Computed values

| formula | system | method | remark | kinetic energy of the departing fragment along the normal (at 23.8 fs) [eV] | kinetic energy of the departing fragment along the normal (at 50.8 fs) [eV] | kinetic energy of the departing fragment along the normal (at 88.3 fs) [eV] | kinetic energy of the departing fragment along the normal (at 134.8 fs) [eV] | kinetic energy of the departing fragment along the normal (at 200.8 fs) [eV] | kinetic energy of the departing fragment along the normal (at 274.44 fs) [eV] |
|---|---|---|---|---|---|---|---|---|---|
| amorphous HfO2 with 6.7 OH per nm², then modified (added HCl: 5.0 per nm²) | recoil ejection of HfCl3 from the surface, 8.154 eV recoil along the outward surface normal applied to HfCl₃ as a unit, bridging ligands included, 4 Hf-O and 1 Cl-Hf surface bonds, Hf 1.85 Å beneath the topmost atom, 1.19 nm² supercell, T = 0 K, single MD trajectory, fragment taken as the kicked atoms with any ligands carried along, less any that detached | r²SCAN molecular dynamics | may be off, as the trajectory didn't conserve energy well; a learned potential made the glass | 6.07 | 3.58 | 2.11 | 1.22 | 0.76 | 0.58 |